DFT results

When LaAuSe2 (Pc) is calculated with optPBE-vdW, the harmonic average of the effective mass of holes over crystal directions is 0.871 m₀.